First-principles data

Crystal	Space group	Method	Result
orthorhombic Sr₂HgNpS₅	Cmc2₁, No. 36	r²SCAN+rVV10	average electron effective mass 11.00 m_e
Ca2AgSn5	I-42m	r2SCAN	unscreened intraband plasma energy 4.56 eV; minimum unscreened plasma energy over polarizations 3.42 eV; lowest plasmon frequency 12.70 eV; −ε1/ε2 at 633 nm 0.70; solar absorptivity of the opaque material 28 %; VLT (10 nm film) 17 %
monoclinic K₂YHfS₄	P2/m, No. 10	r2SCAN	interband ε2 at 3 eV 1.1; interband ε2 at 5 eV 3.1
orthorhombic Ba₂NiRhSn₄	Amm2, No. 38	r2SCAN	DOS(EF) 0.46 per eV per atom
BaY2PtO5	P4/mbm	GW (G₀W₀@r²SCAN)	calculated lowest direct bandgap 4.36 eV; QP renormalization factor Z_VBM 0.77; QP weight at the CBM 0.83; calculated band gap with SOC 4.12 eV; calculated lowest direct bandgap including spin-orbit interaction 4.20 eV
triclinic C₃H₇O₈Yb	P-1, No. 2	r²SCAN+rVV10	C11 160 GPa; C12 10.8 GPa; C13 30.5 GPa; C22 28.5 GPa; C23 14.0 GPa; C33 39.2 GPa
tetragonal La₂Rh₄InGe₃	P-4m2, No. 115	r2SCAN	mean ε2 over 800–2500 nm (interband only, no Drude term) 37
hexagonal SrGaSn	P-6m2, No. 187	r2SCAN	energy width ΔE of the hyperbolic window 0.00 eV; mean ε2 over 800–2500 nm (interband only, no Drude term) 14
monoclinic K₂NHS₂O₆	C2/c, No. 15	r2SCAN	mh at 2° to [001] 11 m_e; valence-band hole effective mass at an angle of 2° to the reciprocal axis a* 16 m_e; effective hole mass parallel to b 46 m_e
tetragonal MgTaN₂	P4/mmm, No. 123	r2SCAN	absorption cross section per unit volume of a small sphere in water from 400 to 700 nm 40 μm²/μm³; absorption cross section per unit volume of a small sphere in water from 700 to 1350 nm 5.1 μm²/μm³
orthorhombic AgScSnS₃	Cmcm, No. 63	r2SCAN	atomic volume 22.5 Å³ per atom
beta-brass (CuZn)	Pm-3m, No. 221	r2SCAN	DOS(EF) 0.23 per eV per atom